DFT results

Calculations on an inhibitor layer of (dimethylamino)trimethylsilane (bound by SiMe3(NMe2) + H* → SiC3H9* + C2H7N) on m-HfO2(-111) with surface hydroxyls present as bridging OH (2.3 nm⁻²) and terminal OH (2.3 nm⁻²) (1.31 nm² cell) with optB88-vdW//r2SCAN+rVV10 (remark: r2SCAN+rVV10 missed its lab check on layers' densities and losses) yield a differential adsorption reaction energy per molecule, 0 → 0.8 molecules/nm² (negative = exothermic) of -1.05 eV. Calculations on an inhibitor layer of aniline (bound by aniline → C6H6N* + ½ H2) on (110)-oriented W with a (2×1) superstructure of O in threefold hollows (one O per two surface W atoms) (1.70 nm² cell) with rev-vdW-DF2//r2SCAN+rVV10 (remark: r2SCAN+rVV10 missed its lab check on layers' densities and losses) yield a differential adsorption reaction energy per molecule, 0 → 0.6 molecules/nm² (negative = exothermic) of -1.18 eV. With rev-vdW-DF2//r2SCAN+rVV10, we obtain for an inhibitor layer of aniline (bound by aniline + OH* → C6H6N* + H2O) on GaN(0001) surface terminated by OH on three quarters of the top Ga and by H2O on the remaining quarter (1.05 nm² cell) (remark: r2SCAN+rVV10 missed its lab check on layers' densities and losses; sensitive to the site; some protons have moved; the slab has a lower form; this layer may not form) a differential adsorption reaction energy per molecule, 0 → 1 molecules/nm² (negative = exothermic) of 0.11 eV. With r2SCAN+rVV10, we obtain for an inhibitor layer of benzenethiol (bound by PhSH → C6H5S* + ½ H2) on bare Mo(110) (1.54 nm² cell) (remark: this method missed its lab check on layers' densities and losses) a differential adsorption reaction energy per molecule, 0 → 0.7 molecules/nm² (negative = exothermic) of -4.97 eV. Calculations on an inhibitor layer of 1-hexene (bound by BuCHCH2 → C6H11* + ½ H2) on bare TiN(100) (1.78 nm² cell) with optB88-vdW//r2SCAN+rVV10 (remark: r2SCAN+rVV10 missed its lab check on layers' densities and losses; this layer may not form) yield a differential adsorption reaction energy per molecule, 0 → 0.6 molecules/nm² (negative = exothermic) of -0.66 eV. Calculations on an inhibitor layer of aniline (bound by aniline → C6H6N* + H*, opening a bond of the surface) on Si0.5Ge0.5(100), with OH on each dimer's Si and H on its Ge, on alternate sides of the row (1.22 nm² cell) with r2SCAN+rVV10 (remark: this method missed its lab check on layers' densities and losses; this layer may not form) yield a differential adsorption reaction energy per molecule, 0 → 0.8 molecules/nm² (negative = exothermic) of -0.92 eV. With rev-vdW-DF2//r2SCAN+rVV10, we obtain for an inhibitor layer of butanethiol (bound by BuSH → C4H9S* + ½ H2) on ruthenium (0001) with 100% of its fcc hollows filled by adsorbed H (1.57 nm² cell) (remark: r2SCAN+rVV10 missed its lab check on layers' densities and losses; this layer may not form) a differential adsorption reaction energy per molecule, 0 → 0.6 molecules/nm² (negative = exothermic) of -0.47 eV. With optB88-vdW//r2SCAN+rVV10, we obtain for an inhibitor layer of pyridine (bound by pyridine → C5H4N* + ½ H2) on pristine cubic TaN(100), distorted (1.54 nm² cell) (remark: r2SCAN+rVV10 missed its lab check on layers' densities and losses; its electronic state is in doubt; r2SCAN+rVV10's magnetism here may be an artefact) a differential adsorption reaction energy per molecule, 0 → 0.6 molecules/nm² (negative = exothermic) of -1.91 eV.